Calculations on Li substituting for Co in B2 CoAl (space group Pm-3m) (1-in-16 replacement) with r2SCAN yield a DOS near EF (about ±0.4 eV) of 0.375 states/eV per atom.

With MS0, we obtain for a neutral La vacancy defect in SrLaPt2P2 (space group P63/mmc) (36-atom supercell) a DOS near EF (about ±0.4 eV) of 0.377 states/eV per atom.

With r²SCAN+rVV10, we obtain for a neutral Cr vacancy defect in FrCrN2 (space group Fd-3m) (32-atom supercell) a DOS near EF (about ±0.4 eV) of 0.185 states/eV per atom.

With vdW-DF2, we obtain for Ba substituting for Cs in Cs2TaBr2I4 (space group C2/m) (1 in 8) a DOS near EF (about ±0.4 eV) of 0.785 states/eV per atom.

Calculations on a neutral Rh vacancy defect (site 1 of 4) in Nb2Rh9Zn (space group P4/mmm) (48-atom supercell) with r2SCAN yield a DOS near EF (about ±0.4 eV) of 0.823 states/eV per atom.

Calculations on H substituting for N in Ca4Pd2N (space group I4/mmm) (1-in-5 replacement) with r2SCAN yield a DOS near EF (about ±0.4 eV) of 0.434 states/eV per atom.

Calculations on Ti substituting for Zr (13-fold site) in Zr6RuBi2 (space group P31m) (1-in-18 replacement) with LDA yield a DOS near EF (about ±0.4 eV) of 0.973 states/eV per atom.

With AM05, we obtain for Mg3Y3PtCuZn (space group P3) a DOS near EF (about ±0.4 eV) of 0.783 states/eV per atom.

Calculations on Bi substituting for Sn in RhSn2 (space group I4/mcm) (1 in 16) with HSE06 yield a DOS near EF (about ±0.4 eV) of 0.308 states/eV per atom.

With N12, we obtain for Ti2IrCo2NiAl2 (space group P-4m2) (remark: doubtful: the average over energy may be far from the value at the Fermi level itself, and can even change the other way) a DOS near EF (about ±0.4 eV) of 0.647 states/eV per atom.

With PBEsol, we obtain for neutral H in an interstitial position in SrAu2In (space group P63/mmc) (32-atom supercell) a DOS near EF (about ±0.4 eV) of 0.433 states/eV per atom.

Calculations on Cu substituting for Ag in Sr2Ir3AgSn4 (space group P-4m2) (1-in-4 replacement) with r²SCAN+SOC yield a DOS near EF (about ±0.4 eV) of 0.578 states/eV per atom.

With r2SCAN, we obtain for Ga substituting for Ni (next to 3 Co, 3 Cu and 6 Ni) in CoNiCu2 (space group P3m1) (25% Ga) a DOS near EF (about ±0.4 eV) of 0.589 states/eV per atom and a max. atomic spin moment ms of 1.983 μ_B.

Calculations on AlB2-type TaB2 (space group P6/mmm) with rMS-RPBEl yield a DOS near EF (about ±0.4 eV) of 0.308 states/eV per atom.

Calculations on neutral B in an interstitial position in Sc2ZrPd3 (space group P4/mmm) (24-atom supercell) with HSE06 yield a DOS near EF (about ±0.4 eV) of 0.536 states/eV per atom.

Calculations on a neutral In vacancy in Hf5In3 (space group P63/mcm) (32-atom cell) with HSE06 yield a DOS near EF (about ±0.4 eV) of 0.688 states/eV per atom.

With HSE06, we obtain for SrScSb (space group I4/mmm) a DOS near EF (about ±0.4 eV) of 0.793 states/eV per atom.

Calculations on Ti4N (space group Pm-3m) with WC yield a DOS near EF (about ±0.4 eV) of 0.976 states/eV per atom.

With v2-sregTM, we obtain for YIrSi (space group Pnma) a DOS near EF (about ±0.4 eV) of 0.420 states/eV per atom.

With PBEsol, we obtain for Ag substituting for Rh in YRuRh2C (space group Cmmm) (1-in-12 replacement) a DOS near EF (about ±0.4 eV) of 0.490 states/eV per atom.

Calculations on a neutral Ge-on-Si antisite (next to 2 Ge, 4 Mo, 4 Ru and 4 Si) in Mo2Ru3Si3Ge2 (space group P2/m) (30-atom cell) with r2SCAN yield a DOS near EF (about ±0.4 eV) of 0.585 states/eV per atom.

With PBEsol, we obtain for a neutral C vacancy defect (next to 4 Sn) in Sn2Si2CGe3 (space group Cmm2) (32-atom supercell) a DOS near EF (about ±0.4 eV) of 0.193 states/eV per atom.

Calculations on Ga substituting for In in Ti5In2N3 (space group R-3m) (1-in-8 replacement) with PBEsol yield a DOS near EF (about ±0.4 eV) of 0.509 states/eV per atom.

Calculations on P substituting for Ge (site 6 of 7) in Sn8Ge7Si (space group P1) (1-in-14 replacement) with r²SCAN+SOC yield a DOS near EF (about ±0.4 eV) of 0.140 states/eV per atom.

With OFR2, we obtain for a neutral Ni vacancy defect in NiAu4Cu2 (space group I4/mmm) (28-atom supercell) (remark: doubtful: the average over energy may be far from the value at the Fermi level itself, and can even change the other way) a DOS near EF (about ±0.4 eV) of 0.429 states/eV per atom.

Calculations on Mg2RhAu (space group Fm-3m) with MGGAC yield a DOS near EF (about ±0.4 eV) of 0.368 states/eV per atom.

Calculations on Zr5TaSb2 (space group C2/c) with PBEsol yield a DOS near EF (about ±0.4 eV) of 0.826 states/eV per atom.

Calculations on Sb substituting for Sn (site 2 of 2) in TaPd12Sn3 (space group P4/mmm) (1-in-6 replacement) with r²SCAN+SOC yield a DOS near EF (about ±0.4 eV) of 0.333 states/eV per atom.

Calculations on Hf2Ir2CoNiAl2 (space group P-4m2) with PBEsol yield a DOS near EF (about ±0.4 eV) of 0.534 states/eV per atom, a spin polarization ratio near the Fermi energy of 8.97 % and a max. atomic spin moment ms of 1.014 μ_B.

With MS1, we obtain for Mo substituting for W in WPt3 (space group P63/mmc) (1-in-6 replacement) a DOS near EF (about ±0.4 eV) of 0.606 states/eV per atom.

Calculations on a neutral Cu vacancy in BaCuZnAl (space group R3m) (32-atom cell) with r²SCAN+D3(BJ) yield a DOS near EF (about ±0.4 eV) of 0.529 states/eV per atom.

Calculations on Si substituting for Sn (5-fold site) in Ba2Pd4AuSn3 (space group P-4m2) (dopant: Si, 16.7%) with optB86b-vdW yield a DOS near EF (about ±0.4 eV) of 0.523 states/eV per atom.